Computed values

Task: estimate the DFT (LDA) result for SnCdCu₂Te₄ in I4̄2m (+2.25% strain applied along the [100] axis).
Answer: lowest optical-branch frequency at the BZ center (negative for an imaginary mode) 44.40 cm^-1

Q: What does DFT-PBEsol give for AlMo₄Ti₅ in P4/mmm?
A: The lowest optical-branch frequency at the BZ center (negative for an imaginary mode) is 20.32 cm^-1.

Q: What does DFT-HSE06 give for NiTa in P4/nmm (biaxially strained by +1.5% in the (001) plane)?
A: The lowest optical-branch frequency at the BZ center (negative for an imaginary mode) is 143.2 cm^-1.

Task: estimate the MACE-MPA-0 (machine-learned potential) result for RuCrZrTa in P4mm.
Answer: lowest optical-branch frequency at the BZ center (negative for an imaginary mode) 88.65 cm^-1

Task: estimate the DFT-HSE06 result for ZnCo₂Y₃ in P4/mmm.
Answer: lowest optical-branch frequency at the BZ center (negative for an imaginary mode) 82.20 cm^-1

Task: estimate the MACE-MPA-0+D3(BJ) (machine-learned potential) result for C₅N₄ in R3c (pressure: 2 GPa).
Answer: lowest optical-branch frequency at the BZ center (negative for an imaginary mode) -35.41 cm^-1

Q: What does DFT-r2SCAN give for InAgSSe in I2₁2₁2₁?
A: The lowest optical-branch frequency at the BZ center (negative for an imaginary mode) is 18.52 cm^-1, the isotropic average of the lattice thermal conductivity tensor at 300 K is 0.805 W/mK and the mean phonon thermal conductivity κph at 300 K, excluding phonon-isotope scattering is 0.808 W/mK.

Task: estimate the DFT-PBEsol result for Zn₃Cd₃SeTe₅ in P3m1 (pressure: 2 GPa).
Answer: lowest optical-branch frequency at the BZ center (negative for an imaginary mode) 17.31 cm^-1